Simulation summary

formula & space group & system & theory & volume [Å3/atom] \\
\hline
Rh2CoCuAl4 & R-3m, No. 166 & - & r²SCAN & 12.8 \\
AlMo$_{5}$Ti & Fmm2, #42 & - & PBEsol & 15.3 \\
CdO$_{6}$Sn$_{4}$Zn & Pm, #6 & at a pressure of 2.5 GPa & PBEsol & 16.2 \\
YPd4Cu2Si & R-3m & -0.75% biaxial strain in the (0001) plane & r²SCAN & 15.1 \\
O$_{8}$SrTiV$_{2}$ & C2/m, #12 & - & HSE06 & 14.6 \\
Cl$_{4}$Re & Cmmm, #65 & - & BEEF-vdW & 26.2 \\
NaNbWO6 & P-421m & +1% biaxial strain in the (001) plane & PBEsol & 12.5 \\
Mn$_{4}$TaTi$_{3}$ & Fmmm, #69 & - & r2SCAN+rVV10 & 13.2 \\